With RPBE//r2SCAN+rVV10, we obtain for the reaction Al* + F* + HI(g) → AlI* + HF(g) at the added Al atom (originally bonded to 5 F) on α-AlF3(01-12) plus one AlF3 unit (1.92 nm² supercell) (remark: not checked against measurements) a reaction energy of the ligand's uptake of 0.47 eV. Calculations on the reaction Hf(OCH3)2* + F* + Si(CH3)3(OCH3)(g) → Hf(OCH3)3* + SiF(CH3)3(g) at a top Hf atom (originally bonded to already come out onto the surface, 6.3 Å from its site, and has 6 F) on fluorinated (-111)-oriented slab of monoclinic HfO2 with 18.3 × 10¹⁴ fluorine atoms per cm² (reconstructed surface, 1.31 nm² cell) with ωB97M-V//r2SCAN+rVV10 (remark: not checked against measurements; includes a rearrangement of the surface; the surface has many rebuilt forms, and lower ones may exist; the surface is metastable, as it has a lower form) yield a reaction energy of the ligand's uptake of -0.35 eV.